Simulation summary

1. unsupported 8-cation-layer (110) slab cleaved from ferroelectric o-HfO2 (Pca21), polar axis: c, adsorbed HF: 3 per face, cell area: 36 Å²: r2SCAN+rVV10 (remark: not checked against measurements) mean nearest-neighbor cation–anion distance in cation layer 1 from the surface (two-face average) 2.100 Å, mean nearest-neighbor cation–anion distance in cation layer 2 from the surface (two-face average) 2.117 Å, mean nearest-neighbor cation–anion distance in cation layer 3 from the surface (two-face average) 2.130 Å, mean nearest-neighbor cation–anion distance in cation layer 4 from the surface (two-face average) 2.128 Å
2. freestanding Hf0.5Zr0.5O2 membrane with (100) faces and 6 cation layers, derived from the antipolar orthorhombic Pbca polymorph, hkl relative to a 10.0 Å × 5.2 Å × 5.1 Å cell, alternating Hf and Zr cation planes, each surface covered with 1 H2O per 27 Å² cell: r2SCAN+rVV10 (remark: not checked against measurements) mean nearest-neighbor cation–anion distance in cation layer 1 from the surface (two-face average) 2.106 Å, mean nearest-neighbor cation–anion distance in cation layer 2 from the surface (two-face average) 2.139 Å, mean nearest-neighbor cation–anion distance in cation layer 3 from the surface (two-face average) 2.142 Å
3. unsupported 6-cation-layer (011) slab cleaved from ferroelectric o-ZrO2 (Pca21), polar c axis, OH⁻ groups added to the positive face and H⁺ ions to the negative face, 1 of each per 38 Å² surface cell: r2SCAN+rVV10 (remark: not checked against measurements) avg. bond length (cation layer no. 1 from the +P surface) 2.093 Å, avg. bond length (cation layer no. 2 from the +P surface) 2.142 Å, avg. bond length (cation layer no. 3 from the +P surface) 2.151 Å, avg. bond length (cation layer no. 4 from the +P surface) 2.147 Å, avg. bond length (cation layer no. 5 from the +P surface) 2.156 Å, avg. bond length (cation layer no. 6 from the +P surface) 2.095 Å